Calculated properties

- low-density amorphous InGaZnO4 (5.24 g/cm³), Ga atom (bonded to 4 O; 3.72 Å from the defect) at an O vacancy (charge +2; the missing O was bonded to 2 In and 2 Zn; nearest metals In at 2.4 Å, Zn at 2.4 Å, Zn at 2.5 Å, In at 2.7 Å and Ga at 3.4 Å): r2SCAN (remark: not checked against measurements; a learned potential made the glass; without the cell's charged background, about 0.2 eV higher per unit of positive charge; with the core hole its sign may differ) initial-state contribution to the Ga 1s binding energy shift from the average over Ga atoms in the defect-free film 0.54 eV, Ga 1s binding energy shift without final-state effects, relative to the same atom in the absence of the defect 0.14 eV
- amorphous form of Ga2O3, Ga atom (bonded to 4 O; 3.03 Å from the defect) at an O vacancy holding two H (charge +2; as one H on metal and a hydroxyl; the missing O was bonded to 3 Ga; nearest metals Ga at 1.8 Å, Ga at 1.9 Å, Ga at 2.4 Å, Ga at 3.1 Å and Ga at 3.5 Å): r2SCAN (remark: not checked against measurements; a learned potential made the glass; without the cell's charged background, about 0.2 eV higher per unit of positive charge; with the core hole its sign may differ) initial-state contribution to the Ga 1s binding energy shift from the average over Ga atoms in the defect-free film -0.14 eV, Ga 1s binding energy shift without final-state effects, relative to the same atom in the absence of the defect 0.02 eV
- amorphous In-Ga-Zn oxide (In:Ga:Zn = 1:3:2), Ga atom (bonded to 4 O; 2.50 Å from the defect) at interstitial H (charge +1; as a hydroxyl; nearest metals Zn at 2.5 Å, In at 2.5 Å, Ga at 2.5 Å, Zn at 2.6 Å and In at 2.7 Å): r2SCAN (remark: not checked against measurements; a learned potential made the glass; without the cell's charged background, about 0.2 eV higher per unit of positive charge; with the core hole its sign may differ) initial-state contribution to the Ga 1s binding energy shift from the average over Ga atoms in the defect-free film 0.17 eV, Ga 1s binding energy shift without final-state effects, relative to the same atom in the absence of the defect -0.14 eV
- amorphous 1:2:1 indium-gallium-zinc oxide, Ga atom (bonded to 4 O; 2.35 Å from the defect) at an O vacancy holding two H (charge +2; as one H on metal and a hydroxyl; the missing O was bonded to 1 Ga and 3 Zn; nearest metals Zn at 1.8 Å, Zn at 1.9 Å, Zn at 2.1 Å, Ga at 2.4 Å and In at 3.4 Å): r2SCAN (remark: not checked against measurements; a learned potential made the glass; without the cell's charged background, about 0.2 eV higher per unit of positive charge; with the core hole its sign may differ) initial-state contribution to the Ga 1s binding energy shift from the average over Ga atoms in the defect-free film 0.08 eV, Ga 1s binding energy shift without final-state effects, relative to the same atom in the absence of the defect 0.36 eV